{"compound": "a-HfO2 with a surface OH coverage of 6.7 per nm²", "system": "reaction [C2H5O]* + HfI4 → I* + [C2H5O]HfI3 at a full inhibitor layer of ethanol (bound by EtOH + OH* → C2H5O* + H2O; 5.9 per nm²), 1.19 nm² periodic slab model", "method": "r2SCAN+rVV10", "remark": "not checked against measurements; in the adsorbed product the ligand only bridges to the surface; one patch of a glass that a learned potential made", "adsorbed-product state energy with respect to the isolated reactants [eV]": -0.54}